Crystal  Case  Method  Remark  Energy change on absorbing one phosphorus atom from PH3 gas, leaving 3/2 H2 in the gas phase (negative if energy is released) [eV]  Energy referenced to phosphorus adsorbed on the surface [eV]
interstitial phosphorus just below the palladium (111) surface  energetically most favourable site 2.15–4.3 Å into the slab, at 1.7 P atoms per square nanometre  BEEF-vdW on rescaled rev-vdW-DF2 geometries  the same calculation in rev-vdW-DF2 missed its lab check on pure metals  -1.44  0.28